First-principles data

MACE-MPA-0 (machine-learned potential) gives the (110) face of Hf2NiC (Cmcm) (thickness t = 9.8 Å) an E_surf of 2.26 J m-2.
r2SCAN meta-GGA predicts that the (001) face of Ti5VRh6 (Immm) (thickness t = 18.1 Å) has an E_surf of 2.31 J m-2.
DFT (PBEsol) predicts that the (10-10) face of MoPd5 (P-62m) (thickness t = 16.5 Å) has an E_surf of 2.04 J m-2.
r2SCAN meta-GGA gives the (001) face of V2MoO6 (P4_2/mnm) (thickness t = 12.3 Å) an E_surf of 0.80 J m-2.
PET-OMat-S (machine-learned potential) gives the (0001) face of TaCo3 (P6_3/mmc) (thickness t = 6.2 Å) an E_surf of 2.40 J m-2.
DFT (PBEsol) predicts that the (10-10) face of CrPdAs (P-62m) (thickness t = 5.6 Å) has an E_surf of 1.31 J m-2.
DFT (PBEsol) predicts that the (11-20) face of ScPt2Zn (P6_3/mmc) (thickness t = 10.6 Å) has an E_surf of 1.59 J m-2.
HSE06 hybrid DFT gives the (110) face of TaIrZn2 (F-43m) (thickness t = 8.7 Å) (remark: doubtful: it includes the strain energy of another functional's geometry) an E_surf of 2.04 J m-2.